Q: What does DFT-PBEsol give for ScCo2Tl (space group Pmma)?
A: The mass density is 9.39 g/cm³ and the D(E_F) is 1.25 per eV per atom.

Task: estimate the DFT-r2SCAN result for monoclinic In6B (space group Pm).
Answer: mass density 6.91 g/cm³, cohesive energy 2.88 eV per atom and D(E_F) 0.39 per eV per atom

Q: What does DFT-r2SCAN give for orthorhombic HfTa2Sn3 (space group Fmmm)?
A: The mass density is 11.69 g/cm³, the ΔE vs. competing phases is 58 meV per atom, the cohesive energy is 5.45 eV per atom and the D(E_F) is 0.39 per eV per atom.

Task: estimate the r²SCAN+rVV10 result for orthorhombic CoSiTe4 (space group Cmcm).
Answer: mass density 6.49 g/cm³, cohesive energy 3.33 eV per atom and D(E_F) 0.299 per eV per atom

Q: What does r²SCAN+rVV10 give for rhombohedral YGaO2 (space group R-3m)?
A: The mass density is 5.18 g/cm³, the ΔE vs. competing phases is 125 meV per atom, the cohesive energy is 6.07 eV per atom and the D(E_F) is 0.08 per eV per atom.

Task: estimate the DFT-PBEsol result for eta-carbide Mo3Mn3C.
Answer: mass density 9.32 g/cm³, ΔE vs. competing phases 6 meV per atom and D(E_F) 0.88 per eV per atom

Q: What does r²SCAN+rVV10 give for cubic SnS (space group P213)?
A: The mass density is 4.72 g/cm³, the ΔE vs. competing phases is 52 meV per atom and the cohesive energy is 3.74 eV per atom.
Experimentally, SnS (Pnma) has a density of 5.08 g/cm³ (288 to 298 K) and a cohesive energy of 682 kJ/mol, or 3.53 eV per atom (heats of formation).

Q: What does DFT-r2SCAN give for hexagonal VN (space group P63/mmc)?
A: The mass density is 6.11 g/cm³, the ΔE vs. competing phases is 112 meV per atom, the cohesive energy is 5.97 eV per atom and the D(E_F) is 0.34 per eV per atom.
In the lab, VN (cubic, Fm-3m) shows a cohesive energy of 6.24 eV per atom (atomization enthalpy at 298 K, thermochemical cycle). In the lab, VN (phase not stated) shows a density of 6.13 g/cm³ (cubic).

Q: What does r²SCAN+rVV10 give for triclinic ZrAs2Se5 (space group P-1)?
A: The mass density is 4.77 g/cm³, the ΔE vs. competing phases is 32 meV per atom and the cohesive energy is 3.85 eV per atom.

Task: estimate the DFT-r2SCAN result for monoclinic AlNbO4 (space group P2/c).
Answer: mass density 5.03 g/cm³ and cohesive energy 6.55 eV per atom

Q: What does r²SCAN+U give for monoclinic AlCr4SiS8 (space group P21)?
A: The mass density is 3.20 g/cm³, the ΔE vs. competing phases is 32 meV per atom and the D(E_F) is 0.10 per eV per atom.

Q: What does r²SCAN+rVV10 give for hexagonal NbVSe4 (space group P-6m2)?
A: The mass density is 5.93 g/cm³, the ΔE vs. competing phases is 25 meV per atom, the cohesive energy is 4.65 eV per atom and the D(E_F) is 0.25 per eV per atom.